First-principles data

At the MACE-MPA-0 (machine-learned potential) level, trigonal MnNbP₂ (space group P3̄m1) shows an elastic tensor component C44 of 165.3 GPa, a VRH Poisson's ratio of 0.241, a speed of sound (longitudinal, polycrystalline) of 6.660 km/s, a speed of sound (shear waves, polycrystal) of 3.889 km/s and a Θ_D (elastic) of 529.8 K. At the PET-MAD-S 1.6 (machine-learned potential) level, InGa2Al3P6 (space group Cm) shows a heat of formation of -0.59 eV/atom. At the r2SCAN+D3(BJ) level, monoclinic BiSbSeTe₂ (space group C2/m) shows a harmonic average of the effective mass of holes over crystal directions of 0.128 m_0. According to PET-OMAD-S (machine-learned potential), monoclinic In₅AlN₆ (space group Cm) (uniaxial strain ε = +2.25% along [100]) has a V/N of 14.7 Å^3/atom. At the WC level, tetragonal Li₂La₂Ti₃S₁₀ (space group I4/mmm) (at 4 GPa) shows a calculated band gap of 0.00 eV. At the r²SCAN level, coesite (SiO₂) (space group C2/c) (under biaxial strain of +2.25% in the (001) plane) (remark: doubtful) shows a strain energy E_s of 7.162 meV atom⁻¹. At the MEAM (force field) level, TiN (under biaxial strain of -2% in the (110) plane) shows a strain energy E_s of 16.55 meV atom⁻¹ and a mean biaxial stress (tension positive) of -14.39 GPa. According to CHGNet 0.3.0 (machine-learned potential), rhombohedral Li₃Fe₃TeO₈ (space group R3̄m) has a V/N of 10.9 Å^3/atom. At the PBE level, rhombohedral Zr₅Al₂C₃ (space group R3̄m) (uniaxial strain ε = -2.4% along [0001]) shows a density of states within about 0.2 eV of the Fermi energy of 0.279 states/eV per atom. At the PBE+D3(BJ) level, delta-GaSe (space group P6₃mc) (under biaxial strain of +3% in the (0001) plane) shows a strain energy E_s of 13.60 meV atom⁻¹ and a mean biaxial stress (tension positive) of 2.939 GPa. According to PBE+D3(BJ), hexagonal Mo₃ReS₈ (space group P6̄m2) (uniaxial strain ε = -3% along [11̄00]) has a V/N of 16.8 Å^3/atom. At the PBE level, tetragonal Zr₂V₃C₂N₃ (space group I4mm) shows a V/N of 10.5 Å^3/atom.